Calculated properties

We ran MACE-MPA-0 (machine-learned potential) on EuHfO2S (P4/mmm) and found that its bulk modulus B is 100 GPa.

When Li1 Na1 Te2 (P6₃/mmc) is calculated with DFT (LDA), the calculated band gap Eg is 0.00 eV.